[r²SCAN] tetragonal CuPd5Se8 (I-4m2), C_i^{0}, 28-atom simulation cell: largest shift of a host atom = 1.782 Å
[vdW-DF2] YPd2Sb (P63/mmc), (11-20) surface, 11.3 Å film: work function = 4.42 eV
[GGA-PBEsol] orthorhombic CuSc3 (Immm), (010)-oriented surface, film 7.1 angstroms in thickness: surface energy = 1.22 J/m²
[optB88-vdW] hexagonal Zn3Mg4 (P63/m), (0001)-oriented surface, film 11.5 angstroms in thickness: work function = 3.44 eV